thermal ALD of NbSi2 on Si-terminated NbSi2(10-12) from NbCp(CO)4, then SiH4, then H2, doses: 10 Pa for 2 s then 100 Pa for 10 s then 100 Pa for 10 s, with 5 s purges
functional: a mean-field microkinetic model on optB88-vdW//rev-vdW-DF2 (worse than guessing on published processes)
remark: this model missed its lab check; the model has no sink for the precursor's carbon, so any that stays limits growth; saturation is unsure, as dense layers rebuild the surface; no growth of NbSi2, with solid SiC favoured; that may be false, as this functional puts deposition too far uphill
net Nb GPC at 100 °C: 0.00 atoms/nm²
net Si GPC at 100 °C: 0.00 atoms/nm²
net Nb GPC at 200 °C: 0.00 atoms/nm²
net Si GPC at 200 °C: 0.00 atoms/nm²
net Nb GPC at 300 °C: 0.00 atoms/nm²
net Si GPC at 300 °C: 0.00 atoms/nm²